We ran r²SCAN with a full core hole on an O atom (of a hydroxyl; neighbours Zn at 2.01 Å (which has 4 O), In at 2.28 Å (6 O), In at 2.30 Å (5 O); H at 0.987 Å; 0.99 Å from the defect) at interstitial H (charge +1; as a hydroxyl; nearest metals Zn at 2.4 Å, In at 2.6 Å, In at 2.7 Å, Zn at 2.9 Å and Zn at 3.0 Å) in amorphous InGaZnO4 (cooled at 3 K/ps) (1 eV broadening, energy scale calibrated to ZnO's measured peak) (remark: not checked against measurements; a learned potential made the glass) and found that its O K-edge absorption cross section at the 1st of 3 peaks is 1.03 Mb, its cross section at the 2nd of 3 maxima in the O K-edge NEXAFS is 1.22 Mb and its O K-edge XAS peak height (absolute cross section, 3rd of 3 peaks) is 0.39 Mb.